Simulation summary

Si4CSn3 in Cm; BEEF-vdW; formation enthalpy 0.4 eV atom⁻¹
CAl4Cl6O in R3m; r2SCAN+rVV10; formation enthalpy -1.1 eV atom⁻¹
ordered Mg2PBr0.5Cl0.5 in I-4; r2SCAN meta-GGA; formation enthalpy -1.1 eV atom⁻¹
Sn2InNi4Sb in I4/mmm; r2SCAN+rVV10; formation enthalpy 0.1 eV atom⁻¹
Sn3S2Te4 in P3m1; HSE06 hybrid DFT (remark: doubtful: it includes the strain energy of another functional's geometry); formation enthalpy -0.1 eV atom⁻¹
Co3NbGe2 in P4/mmm; r2SCAN meta-GGA (remark: doubtful: it includes the strain energy of another functional's geometry); formation enthalpy 0.0 eV atom⁻¹
TiMoS2Te2 in P3m1; DFT-LDA (remark: doubtful: it includes the strain energy of another functional's geometry); formation enthalpy -0.8 eV atom⁻¹
GaTi3Mg2O8 in R-3m; GGA-PBEsol (remark: doubtful); formation enthalpy -2.7 eV atom⁻¹
TaCs2OI5 in I4mm; DFT-LDA; formation enthalpy -1.8 eV atom⁻¹
Li2SiTe3 in P31m; WC (remark: doubtful: it includes the strain energy of another functional's geometry); formation enthalpy -0.4 eV atom⁻¹
Al2Ti2HfN5 in R-3m; BEEF-vdW; formation enthalpy -1.4 eV atom⁻¹
ordered GeCdSe0.5Te1.5 in P3m1; PET-OMAD-S (machine-learned potential) (remark: doubtful: it includes the strain energy of another functional's geometry); formation enthalpy 0.0 eV atom⁻¹
KHBr2 in R-3m; RPA@r2SCAN; formation enthalpy -1.1 eV atom⁻¹
Nb2SrO6 in P-31m; GGA-PBEsol; formation enthalpy -3.0 eV atom⁻¹
Ni4CoY2Ge3 in P-4m2; PET-OMat-S (machine-learned potential); formation enthalpy -0.6 eV atom⁻¹
RuMn2C6P6 in P-31m; MACE-MPA-0 (machine-learned potential); formation enthalpy 1.0 eV atom⁻¹
TaNbRu2Co2 in Imm2; DFT-LDA (remark: doubtful: it includes the strain energy of another functional's geometry); formation enthalpy -0.1 eV atom⁻¹
Ni6PdRh2Fe3 in Pmm2; MACE-MPA-0 (machine-learned potential); formation enthalpy -0.1 eV atom⁻¹
Cd3S2Te in Cm, chemically ordered, P1; DFT-LDA (remark: doubtful: it includes the strain energy of another functional's geometry); formation enthalpy -0.5 eV atom⁻¹
CdSc2SnO6 in R3; SevenNet-l3i5 (machine-learned potential); formation enthalpy -2.4 eV atom⁻¹
Hg3BeTe4 in I-42m; SevenNet-0 (machine-learned potential); formation enthalpy -0.2 eV atom⁻¹
InGa3NAs3 in P3m1; DFT-LDA (remark: doubtful: it includes the strain energy of another functional's geometry); formation enthalpy -0.1 eV atom⁻¹
ordered In0.5Al0.5As0.5Sb0.5 in P2_1/m; r2SCAN meta-GGA; formation enthalpy -0.1 eV atom⁻¹
In3N2As in I4/mmm; HSE06 hybrid DFT (remark: doubtful: it includes the strain energy of another functional's geometry); formation enthalpy 0.5 eV atom⁻¹